Computed values

| Crystal | Symmetry | Functional | Bulk modulus K [GPa] |
|---|---|---|---|
| CdBeHg2Te4 | I-42m | PET-MAD-S 1.6 (machine-learned potential) | 43 |
| trigonal Pt3GeBi5 | P31m, no. 157 | PBEsol | 66 |
| monoclinic Y2Sc2GeBiTe2 | P2/m, no. 10 | PET-MAD-S 1.6 (machine-learned potential) | 58 |
| cubic V2MoFe | Fm-3m, no. 225 | PET-OMat-S (machine-learned potential) | 205 |
| tetragonal VWSn | I4/mmm, no. 139 | PET-OMat-S (machine-learned potential) | 129 |
| orthorhombic Pt2CuAl | Pmmm, no. 47 | PBEsol | 221 |
| Cu4Al4S4TeSe3 | Pm | PET-MAD-S 1.6 (machine-learned potential) | 68 |
| rhombohedral Pb2ZrSnO6 | R3, no. 146 | r2SCAN | 120 |
| Mg2ZnHgSe4 | Cm | PBEsol | 52 |
| orthorhombic La2CuAuIn6 | Amm2, no. 38 | r2SCAN | 71 |
| tetragonal PdCuIn4 | I422, no. 97 | PBEsol | 88 |
| monoclinic Rb2TeBr3ClI2 | Cm, no. 8 | PET-MAD-S 1.6 (machine-learned potential) | 11 |
| cubic MoMnIrSi | F-43m, no. 216 | PBEsol | 268 |
| tetragonal Co4Pt5Cu | P4/mmm, no. 123 | MACE-MPA-0 (machine-learned potential) | 225 |
| trigonal Mn2SnF6 | P-31m, no. 162 | PET-OMat-S (machine-learned potential) | 61 |
| orthorhombic TiNb2TaCo4Si4 | Pmm2, no. 25 | PET-OMat-S (machine-learned potential) | 179 |
| rhombohedral Au2In2SnBi | R3m, no. 160 | PBEsol | 73 |
| NbV3Rh4In2 | Amm2 | PET-MAD-S 1.6 (machine-learned potential) | 176 |
| rhombohedral Rh3Ga2S2 | R-3m, no. 166 | PET-OMat-S (machine-learned potential) | 118 |
| VIr3 | P63/mmc | MACE-MPA-0 (machine-learned potential) | 346 |
| orthorhombic Ti3Ru3Ni2Al2 | Amm2, no. 38 | PBEsol | 207 |
| cubic Sc5AgSe8 | F-43m, no. 216 | PET-OMat-S (machine-learned potential) | 58 |
| monoclinic YScN2 | C2/m, no. 12 | PET-MAD-S 1.6 (machine-learned potential) | 161 |
| hexagonal Ta2Ni3Al | P63/mmc, no. 194 | MACE-MPA-0 (machine-learned potential) | 187 |
| cubic ScNbRuRh | F-43m, no. 216 | PBEsol | 201 |
| monoclinic HfTiVTa2C5 | Pm, no. 6 | MACE-MPA-0 (machine-learned potential) | 303 |
| tetragonal Fe2PtPd | P4/mmm, no. 123 | PBEsol | 216 |
| cubic Ni3PtSi8 | Pm-3m, no. 221 | r2SCAN | 161 |
| monoclinic Hg3Zn4Te7 | Cm, no. 8 | SevenNet-l3i5 (machine-learned potential) | 39 |
| tetragonal Mg2Pd3Zn | P4/mmm, no. 123 | PET-OMat-S (machine-learned potential) | 106 |
| orthorhombic Ta3GaN | Cmcm, no. 63 | PET-OMat-S (machine-learned potential) | 214 |
| orthorhombic CoPd2 | Immm, no. 71 | EAM (force field) | 202 |